With LDA, we obtain for NiCo2SiGe (P-6m2) ((0001)-plane biaxial strain: +3%, cell clamped out of plane) a density of electronic states g(E) within roughly 0.2 eV on either side of the Fermi level of 1.060 states/eV per atom. Calculations on FeCoNi2 (Cmmm) with PW91 yield a density of electronic states g(E) within roughly 0.2 eV on either side of the Fermi level of 0.783 states/eV per atom, a mean Fermi speed of 3.217 10⁵ m/s, a spin polarization near EF of -60.10 % and a largest on-site spin moment of 2.720 μ_B. Calculations on NaTiNBr (R3m) ((11-20)-plane biaxial strain: +2%) with PBEsol yield a density of electronic states g(E) within roughly 0.2 eV on either side of the Fermi level of 0.381 states/eV per atom, a mean Fermi speed of 1.777 10⁵ m/s, a spin polarization near EF of 39.75 %, a largest on-site spin moment of 0.732 μ_B, a strain energy of 5.634 meV atom⁻¹ and an average in-plane normal stress (+ tensile, − compressive) of 2.890 GPa. Calculations on AuGaSTe (R3m) with PBE+D3(BJ) yield a density of electronic states g(E) within roughly 0.2 eV on either side of the Fermi level of 0.125 states/eV per atom.